Calculated properties

- lanthanum iridium germanide LaIrGe₃ (I4mm): r2SCAN DOS within ~0.2 eV of EF 0.275 states/eV per atom
- gallium aluminum sulfide GaAlS₃ (R3c), neutral point defect V_S, supercell of 40 atoms: PBEsol0 theoretical width of the largest electronic gap close to EF 3.259 eV, theoretical HOMO-LUMO energy gap ΔEHL 3.259 eV
- NaSn₂ intermetallic (C2/m), neutral point defect V_Sn (site 5 of 5), supercell of 24 atoms: r²SCAN+SOC DOS within ~0.4 eV of EF 0.232 states/eV per atom
- zincblende TaC, (110)-oriented surface, film thickness 10.1 Å: PW91 theoretical band-gap energy 0.0 eV
- cadmium zinc telluride CdZn₂Te₃ (P3m1), neutral point defect Cd_Te (next to 1 Cd and 3 Zn), vs. pure elements, 24 atoms/cell: PBE formation energy 2.8 eV
- MoReS2Se2 (Cm), sheet, 1 layer: PBE+D3(BJ) mean distance to the closest neighbouring atom 2.432 Å, thickness d from the bottommost to the topmost atom 3.449 Å, a 3.153 Å, cell parameter along the b axis 5.583 Å
- Ag₅NiSn₂ intermetallic (Pmm2): r2SCAN atomic volume 18 Å³ per atom
- tantalum niobium carbide TaNbC (P3m1), (112̄0)-oriented surface, film thickness 7.8 Å: PBE WF 3.5 eV
- MgSnBi₂ intermetallic (R3m), (112̄0)-oriented surface, film thickness 9.7 Å: PBE IP 4.4 eV
- In₆N₅P (P3m1), point defect Zn_In (site 2 of 6), on 1 of 24 sublattice sites: PBEsol (remark: doubtful) substitution energy 0.6 eV
- LaY2LuO6 (Pm), neutral Y vacancy (4-fold site), 30-atom cell, from the pure elements: PBEsol formation energy 12.1 eV
- cesium silver titanium fluoride Cs₂AgTiF₆ (Fm3̄m): PBE maximum local spin moment 0.889 μ_B
- TaNbO5 (Pmn21), (100) surface, 9.6 Å film: PBE conduction band minimum below the vacuum level 4.1 eV
- sodium lithium sulfide NaLiS₂ (C2/m), (010)-oriented surface, film thickness 9.2 Å: PET-OMat-S (machine-learned potential) surface energy γ 0.4 J/m2
- TaMnFe₄ intermetallic (P6₃mc), point defect Hf_Ta, doped with 25% hafnium: RPBE DOS within ~0.4 eV of EF 1.080 states/eV per atom, spin polarization near EF -3.29 %, total magnetic moment per cell 34.03 μ_B, maximum local spin moment 3.068 μ_B
- MoW₂S₃Se₃ (Cm), 2D sheet, 2L: PBE+D3(BJ) (remark: doubtful) conduction band minimum below the vacuum level 4.1 eV